DFT results

formula & case & method & remark & quadrupole coupling C_Q of ¹⁷O [MHz] \\
\hline
non-crystalline InGaZnO4 & O atom (bonded to 2 In, 1 Ga and 1 Zn; 3.89 Å from the defect) at interstitial H (charge -1; as a hydroxyl; nearest metals Ga at 2.5 Å, Zn at 2.7 Å, In at 3.0 Å, In at 3.2 Å and Zn at 3.6 Å) & HSE06 on r²SCAN geometries & such values missed their lab check; a learned potential made the glass; metals trap two of the electrons, and in HSE06 such forms are almost never as stable as charge +1; includes a lasting rearrangement of the glass & -3.26 \\